DFT results

Formula; Symmetry; Functional; Remark; ΔH_mix relative to NaMgP (P63mc) and NaMgSb (P63mc) [meV atom⁻¹]
Na4Mg4Sb3P; Cm; BLYP; doubtful: it includes the strain energy of another functional's geometry; 21.70
Na4Mg4SbP3; Cm; AM05; doubtful: it includes the strain energy of another functional's geometry; 20.40